Computed values

Crystal, Space group, Case, Method, Average volume per atom [Å^3/atom]
Hg₂Cd₄S₃Se₃, P3m1, under biaxial strain of +1.6% in the (0001) plane, r²SCAN, 27.9
Ba₂PbAsBi, Cmc2₁, -, r²SCAN, 39.1
Pt3Cu4, R3m, +1% biaxial strain in the (0001) plane, PET-OMat-S (machine-learned potential), 13.8
Fe2Co2Cu5Au3, Cm, -, EAM (force field), 13.0
Ca₄Mg₄Si₃Ge, I4mm, under biaxial strain of +1% in the (001) plane, SOGGA11, 25.8
In5BP4Sb2, Cm, -, r²SCAN, 25.8
Ca5Au4Mg, P4/mmm, +2.4% uniaxial strain along [001], SOGGA, 24.2
TaW2Mo5, P4/mmm, -, TPSS, 15.9
NbRu4Ge3, I4/mmm, -, PET-OMat-S (machine-learned potential), 14.6
ZnHg3S2Se2, Fmm2, -, PBEsol, 25.4
V₂NbGa₂, P4/mbm, [110] axis strained uniaxially by -1.6%, r²SCAN, 14.8
Pb₂Zn₃HgTe₆, C2/m, -, PET-OMAD-S (machine-learned potential), 26.6